Simulation summary

Pb2STe (R3m) by GGA-PBEsol => energy of formation -0.4 eV/atom
SeTe7Zn8 (Cm, No. 8), neutral tellurium-site vacancy (site 2 of 5), 32-atom cell, from the pure elements by PET-OMAD-S (machine-learned potential) => defect formation energy 3.0 eV
CuPbY, slab model of the (10-10) surface, about 8 Å thick, with Au for the outermost Cu by MS0 (remark: doubtful) => density of states within about 0.2 eV of the Fermi level 0.568 states/eV per atom
HfZr3N2 (Amm2), (010) surface, 3.8 Å film by r²SCAN+SOC => density of states within about 0.2 eV of the Fermi level 0.827 states/eV per atom
Ge2Ir2TaV (Pm, No. 6), neutral iridium-site vacancy (site 6 of 8), 48-atom cell by GGA-PBEsol (remark: doubtful) => net spin moment of the cell 0.464 μB, largest spin moment on one atom 0.205 μB
MgAgCu2 (I4/mmm) by GGA-PBEsol => energy of formation 0.0 eV/atom
BaV2P2 (I4/mmm), Cr substituting for V, 1 in 10 by PBEsol+DMFT => largest lasting moment of a d shell in the paramagnet 0.837 μB, largest instantaneous moment of a d shell 2.180 μB
Pb5Se7Sn2 (Immm, No. 71), neutral selenium-site vacancy (site 3 of 4), 28-atom cell, from the pure elements by r²SCAN => defect formation energy 2.5 eV
C3Ta2Ti (P-3m1, No. 164), neutral titanium-site vacancy, 48-atom cell, from the pure elements by PET-OMAD-S (machine-learned potential) => defect formation energy 7.7 eV
MnPtF6 (R-3) by HSE06 (remark: not the ground state) => largest spin moment on one atom 4.583 μB
Al6Mo2ScTi7 (C2, No. 5) by PET-OMAD-S (machine-learned potential) => bulk modulus 119 GPa
(110)-oriented double perovskite barium calcium tungstate surface (Fm-3m, No. 225), 5.9 Å film by GGA-PBEsol => ionization energy 5.0 eV
CoS4V2 (C2/m, No. 12) by GGA-PBEsol => mean distance from V to its 6 nearest neighbours 2.353 Å
CaIrO3-type sodium zinc fluoride, neutral fluorine-site vacancy (site 2 of 2), 30-atom cell by r²SCAN => net spin moment of the cell 1 μB, largest spin moment on one atom 0.143 μB
Ag2S (P212121), (100) surface, 8.8 Å film by r²SCAN+D3(BJ) => electron affinity 4.0 eV; vs observed: Ag2S (P21/c): electron affinity = 3.66 eV
LaPt, slab model of the (110) surface, about 13 Å thick, with Sc for the outermost La by HSE06 => work function 3.9 eV
ScAg8Zn2 (C2/m), (110) surface, 11.9 Å film by HSEsol => calculated band gap 0.0 eV
Hg6S2Se3Te (P-4m2, No. 115), neutral mercury-site vacancy (site 2 of 3), 24-atom cell by r²SCAN => calculated gap between filled and empty levels 0.104 eV
(110)-oriented B1 plutonium monotelluride surface, 4.3 Å film by GGA-PBEsol => mean distance to the nearest neighbour 3.038 Å, distance between the film's outermost nuclei 2.822 Å, shortest distance between two atoms 3.038 Å
(0001)-oriented PtRh3 surface (P63/mmc, No. 194), 8.8 Å film by TASK => work function 5.0 eV
KPF6 (potassium hexafluorophosphate) (R-3, No. 148), (11-20)-oriented surface, 11.0 Å film by HSE12s => electron affinity 1.1 eV
Al3CoNi2Zr3, slab model of the (10-10) surface, about 12 Å thick (on the ordered crystal's own axes), with Fe for the outermost Ni by GGA-PBEsol => net moment 0.0 μB/atom
PtRh7 (Fm-3m, No. 225), silver on the platinum site, 1 in 4 by HSEsol => density of states within about 0.4 eV of the Fermi level 0.899 states/eV per atom
YScPt2 (Fm-3m), Nb substituting for Sc, 1 in 8 by SCAN+rVV10 (remark: doubtful: it includes the strain energy of another functional's geometry) => substitution energy 2.3 eV